1. V_O + 2 H near the a-Al₂O₃/a-SiO₂ interface, z = 0.5 Å into amorphous SiO₂, with z = 0 at interface 1: DFT-HSE06 (remark: one site in one model; this method missed its lab check) (0/-2) charge transition level above the a-Al₂O₃ VBM 5.08 eV